AlOs (space group Pm$\bar{3}$m), Cu diffusing by the vacancy mechanism, on Al's site, paired with a vacancy of Al
functional: DFT (r2SCAN)
remark: not checked against measurements; in the lowest pair an atom of Os has filled the Al vacancy and left its own site empty
E$_{b}$(solute–vacancy), with E$_{b}$ > 0 for attraction: 0.20 eV

NbSi$_{2}$ (space group P6$_{2}$22), Rh diffusing by the vacancy mechanism, on Si's site, paired with a vacancy of Si
functional: PBEsol on r2SCAN geometries
remark: not checked against measurements
E$_{b}$(solute–vacancy), with E$_{b}$ > 0 for attraction: 0.57 eV

NbC (space group Fm$\bar{3}$m), Pd diffusing by the vacancy mechanism, on C's site, paired with a vacancy of C
functional: RPBE on r2SCAN geometries
remark: not checked against measurements; the ideal crystal is unstable in this method
E$_{b}$(solute–vacancy), with E$_{b}$ > 0 for attraction: 0.01 eV

RuSi (space group Pm$\bar{3}$m), Na diffusing by the vacancy mechanism, on Ru's site, paired with a vacancy of Ru
functional: RPBE on r2SCAN geometries
remark: not checked against measurements
E$_{b}$(solute–vacancy), with E$_{b}$ > 0 for attraction: 0.20 eV

ZrC (space group Fm$\bar{3}$m), Fe diffusing by the vacancy mechanism, on Zr's site, paired with a vacancy of Zr
functional: DFT (r2SCAN)
remark: not checked against measurements
E$_{b}$(solute–vacancy), with E$_{b}$ > 0 for attraction: 1.87 eV

MoP (space group P$\bar{6}$m2), Be diffusing by the vacancy mechanism, on Mo's site, paired with a vacancy of Mo
functional: RPBE on r2SCAN geometries
remark: not checked against measurements; a structure wasn't relaxed in its final electronic state
E$_{b}$(solute–vacancy), with E$_{b}$ > 0 for attraction: 0.27 eV

AlIr (space group Pm$\bar{3}$m), Co diffusing by the vacancy mechanism, on Ir's site, paired with a vacancy of Ir
functional: RPBE on r2SCAN geometries
remark: not checked against measurements; may not be converged with the cell's size
E$_{b}$(solute–vacancy), with E$_{b}$ > 0 for attraction: -0.14 eV

Ta$_{2}$N (space group P$\bar{3}$1m), Rh diffusing by the vacancy mechanism, on Ta's site, paired with a vacancy of Ta
functional: optB86b-vdW on r2SCAN geometries
remark: not checked against measurements
E$_{b}$(solute–vacancy), with E$_{b}$ > 0 for attraction: 0.42 eV

NbB$_{2}$ (space group P6/mmm), K diffusing by the vacancy mechanism, on Nb's site, paired with a vacancy of Nb
functional: optB86b-vdW on r2SCAN geometries
remark: not checked against measurements
E$_{b}$(solute–vacancy), with E$_{b}$ > 0 for attraction: 0.01 eV

WSi$_{2}$ (space group I4/mmm), Hf diffusing by the vacancy mechanism, on W's site, paired with a vacancy of W
functional: RPBE on r2SCAN geometries
remark: not checked against measurements; may not be converged with the cell's size
E$_{b}$(solute–vacancy), with E$_{b}$ > 0 for attraction: 0.07 eV

Al$_{3}$Ni$_{2}$ (space group P$\bar{3}$m1), Au diffusing by the vacancy mechanism, on Ni's site, paired with a vacancy of Ni
functional: PBEsol on r2SCAN geometries
remark: not checked against measurements
E$_{b}$(solute–vacancy), with E$_{b}$ > 0 for attraction: 0.13 eV

NiSi (space group Pnma), Sc diffusing by the vacancy mechanism, on Ni's site, paired with a vacancy of Ni, axes b < a < c
functional: DFT (r2SCAN)
remark: not checked against measurements; the host rearranges differently round the pair and the lone vacancy; in the lowest pair an atom of Si has filled the Ni vacancy and left its own site empty
E$_{b}$(solute–vacancy), with E$_{b}$ > 0 for attraction: 1.15 eV